Formula & Symmetry & Functional & Result \\
\hline
BaAu6Sb4 & P-6 & r2SCAN & states at the Fermi level 0.36 per eV per atom \\
ScMgGa & P63/mmc & r2SCAN & elastic constant (C11) 137 GPa; elastic constant (C12) 43.8 GPa; elastic constant (C13) 38.0 GPa; elastic constant (C33) 115 GPa; elastic constant (C44) 60.2 GPa \\
tetragonal Sn$_2$Au$_2$La & I4/mmm & r2SCAN & states at the Fermi level 0.31 per eV per atom \\
orthorhombic Cu$_4$Sc$_2$YGe$_2$Si$_2$ & Immm & r2SCAN & mean Bader basin volume (Y) 15.0 Å³; mean Bader basin volume (Sc) 11.0 Å³; mean Bader basin volume (Cu) 14.2 Å³; mean Bader basin volume (Ge) 22.6 Å³; mean Bader basin volume (Si) 17.6 Å³ \\